* Ti6FeSn2 in P-62m: r2SCAN meta-GGA mean Bader basin volume (Ti) 13.1 Å³, mean Bader basin volume (Fe) 21.7 Å³, mean Bader basin volume (Sn) 28.8 Å³